- Eu3(AsO4)2 (R-3m): PBEsol with Hubbard-I f levels computed gap in the Hubbard-I limit, where it is zero or a 4f level sets it 2.7 eV
- cubic Yb₄Bi₃ (I4̄3d): PBEsol with Hubbard-I f levels computed gap in the Hubbard-I limit, where it is zero or a 4f level sets it 0.0 eV
- Li2EuBO4 (I-42m): PBEsol with Hubbard-I f levels computed gap in the Hubbard-I limit, where it is zero or a 4f level sets it 2.8 eV
- rhombohedral EuHf(BO₃)₂ (R3̄): PBEsol with Hubbard-I f levels computed gap in the Hubbard-I limit, where it is zero or a 4f level sets it 3.4 eV